Calculated properties

Formula	System	Method	Remark	Result
amorphous Ga-Zn oxide (Ga:Zn = 1:2)	Zn atom (bonded to 4 O; 3.68 Å from the defect) at an O vacancy holding two H (charge +2; as one H on metal and a hydroxyl; the missing O was bonded to 1 Ga and 3 Zn; nearest metals Ga at 1.7 Å, Zn at 2.1 Å, Zn at 2.3 Å, Zn at 2.9 Å and Ga at 3.4 Å)	LAK on r²SCAN geometries	such values missed their lab check; a learned potential made the glass	⁶⁷Zn quadrupole coupling constant (C_Q) 30.2 MHz
amorphous In-Zn oxide (In:Zn = 1:3)	Zn atom (bonded to 5 O; 2.90 Å from the defect) at an O vacancy (charge +2; the missing O was bonded to 4 Zn; nearest metals Zn at 1.9 Å, Zn at 2.1 Å, Zn at 2.4 Å, Zn at 2.9 Å and Zn at 2.9 Å)	HSE06 on r²SCAN geometries	such values missed their lab check; a learned potential made the glass	⁶⁷Zn quadrupole coupling constant (C_Q) 12.6 MHz
a-GaZnO (Ga:Zn = 2:1)	Zn atom (bonded to 4 O; 2.77 Å from the defect) at an O vacancy (charge 0; the missing O was bonded to 2 Ga and 2 Zn; nearest metals Ga at 1.6 Å, Ga at 1.8 Å, Zn at 2.5 Å, Zn at 2.6 Å and Zn at 2.8 Å)	HSE06 on r²SCAN geometries	such values missed their lab check; a learned potential made the glass	⁶⁷Zn quadrupole coupling constant (C_Q) 23.5 MHz
amorphous In-Zn oxide (In:Zn = 1:2)	Zn atom (neighbours O at 1.90, 2.02 and 2.05 Å; H at 1.60 Å; nearest metal Zn at 2.92 Å; 1.6 Å from the defect) at interstitial H (charge -1; as H on metal; nearest metals Zn at 1.6 Å, In at 2.2 Å, Zn at 2.4 Å, In at 3.1 Å and Zn at 3.1 Å)	HSE06 on r²SCAN geometries	such values missed their lab check; a learned potential made the glass; usually not the lowest form at this charge	⁶⁷Zn quadrupole coupling constant (C_Q) -24.7 MHz; η$_Q$ 0.69
non-crystalline InGaZnO$_4$	Zn atom (bonded to 5 O; 3.48 Å from the defect) at an O vacancy holding one H (charge -1; as H on metal; the missing O was bonded to 1 In, 2 Ga and 1 Zn; nearest metals Zn at 1.9 Å, Ga at 1.9 Å, In at 2.5 Å, Ga at 2.9 Å and Ga at 3.1 Å)	HSE06 on r²SCAN geometries	such values missed their lab check; a learned potential made the glass; it may ionize in a larger cell; metals trap two of the electrons, and in HSE06 such forms are almost never as stable as charge +1; includes a lasting rearrangement of the glass	⁶⁷Zn quadrupole coupling constant (C_Q) 22.5 MHz
non-crystalline In–Ga–Zn oxide with [In]:[Ga]:[Zn] = 1:3:6	Zn atom (bonded to 4 O; 3.53 Å from the defect) at an O vacancy holding one H (charge +1; as H on metal; the missing O was bonded to 2 Ga and 2 Zn; nearest metals Zn at 1.8 Å, Ga at 1.9 Å, Ga at 2.4 Å, Zn at 2.4 Å and Ga at 3.5 Å)	HSE06 on r²SCAN geometries	such values missed their lab check; a learned potential made the glass	⁶⁷Zn quadrupole coupling constant (C_Q) 15.2 MHz
amorphous In-Zn oxide (In:Zn = 1:5)	Zn atom (bonded to 4 O; 2.50 Å from the defect) at interstitial H (charge +1; as a hydroxyl; nearest metals In at 2.5 Å, Zn at 2.5 Å, Zn at 2.6 Å, Zn at 2.8 Å and Zn at 2.8 Å)	LAK on r²SCAN geometries	such values missed their lab check; a learned potential made the glass; includes a lasting rearrangement of the glass; the sign means little, as η is near 1	⁶⁷Zn quadrupole coupling constant (C_Q) -24.9 MHz